First-principles data

Ru(0001) with adsorbed RuH2(PF3)2 by RPBE//rev-vdW-DF2 (remark: the same calculation in rev-vdW-DF2 missed its lab check; a ligand is bound by another atom than usual) -> energy of formation from Ru(s), HF(g), PH3(g) and H2(g) -3.38 eV
C2 adsorbed on Mo(110) precovered with 14.3 O per nm², 1.12 nm² cell by rev-vdW-DF2 (remark: this method missed its lab check on clean surfaces; the surface itself rearranges; the layer rearranges into a higher form than its reference, and a lower one may exist; an adsorbed atom has sunk below the surface; the search may have missed a lower arrangement of the layer) -> reaction energy of formation from gaseous CH4 and gaseous H2 4.65 eV, E_ads − E_ads(clean surface), positive if weaker 3.05 eV